Calculated properties

hexagonal Mg3Au (P6_3cm, #185), point defect In_Au, on 1 of 6 sublattice sites
functional: r²SCAN
substitution energy E_sub: 1.33 eV

rock salt indium arsenide, point defect Ir_In, on 1 of 16 sublattice sites
functional: PBEsol
remark: doubtful
substitution energy E_sub: -0.34 eV